Calculated properties

crystal & symmetry & case & theory & remark & result \\
\hline
Ag2Ta2Se5S & Cm & +2% uniaxial strain along [010] & r²SCAN & - & cell volume per atom 21.2 Å^3/atom \\
Pb$_2$FeTaO$_6$ & No. 25 & uniaxial strain ε = -1% along [001] & GGA-PBEsol & not the ground state & net magnetization 0.38 Bohr magnetons per atom \\
HfZr$_2$Ge$_2$ & No. 156 & - & MACE-MPA-0 (machine-learned potential) & - & cell volume per atom 22.5 Å^3/atom \\
BiAlO$_3$ & No. 54 & - & MS1 & - & ΔH$_f$ -2.15 eV atom⁻¹ \\
Bi$_8$Te$_3$ & No. 166 & uniaxial strain ε = -2% along [0001] & SCAN+rVV10 & - & elastic strain energy 1.371 meV per atom; uniaxial stress (+ tensile, − compressive) -0.706 GPa \\
C$_6$H$_8$Cl$_2$N$_2$Ni & No. 13 & - & r²SCAN+rVV10 & - & cell volume per atom 10.7 Å^3/atom \\
Cr$_6$O & No. 162 & - & HSE06 & doubtful: the reference from which the result counts may be unsound & ΔH$_f$ 0.95 eV atom⁻¹ \\
AsSbSeTe$_2$ & No. 5 & under 4 GPa & LDA & - & cell volume per atom 25.2 Å^3/atom \\